Calculations on Nb2HfCN2 in I4/mmm with GGA-PBE yield a cell volume per atom of 11.3 Å3/atom. With MEAM (force field), we obtain for MnFeNi2 in No. 139 (remark: doubtful: it relaxed to a cell whose proportions differ from the given one's by over 8%) a Debye temperature Θ_D from the average sound velocity of 413.1 K. Calculations on an isolated sheet of GeBiSbSe4 with rev-vdW-DF2 yield a cell parameter a of 4.033 Å, an average distance from each atom to its closest neighbor of 2.805 Å and a thickness between the outermost atoms of 10.59 Å. Calculations on CoCuAl in No. 156 with GGA-PBEsol yield a near-Fermi-level density of states (DOS, window half-width ≈ 0.4 eV) of 0.852 states/eV per atom, a spin polarisation near the Fermi level of -42.97 % and a highest spin magnetic moment among all atomic sites of 1.107 μ_B.